DD-PBE0 gives nitrogen incorporated in place of oxygen in an amorphous oxide of In, Ga and Zn in the atomic ratio 1:1:2 (mean value over the sites) (remark: a learned potential made the glass; not checked against measurements, and a related check on crystals missed) a charge-state transition level (+/-) under the CBM of 1.47 eV and a charge-state transition level (+/-) referenced to the VBM of 2.01 eV.